[r²SCAN+rVV10] Mg+Ta co-substituted ZrO2 with the tetragonal P42/nmc structure (cation-site fractions: 6.25% Mg, 12.5% Ta), stress-free, one quasi-random Zr26Ta4Mg2O64 cell: mean Bader charge of Ta = 3.03 e, mean Bader charge of Zr = 2.69 e, mean Bader charge of Mg = 1.77 e, mean Bader charge of O = -1.34 e
[r²SCAN+rVV10] polar orthorhombic (Pca21) ZrO2 with Ba on 6.25% of the cation sites and Ta on 12.5% of the cation sites, stress-free, one quasi-random Zr26Ta4Ba2O64 cell: mean Bader charge of Ta = 3.03 e, mean Bader charge of Zr = 2.68 e, mean Bader charge of Ba = 1.53 e, mean Bader charge of O = -1.33 e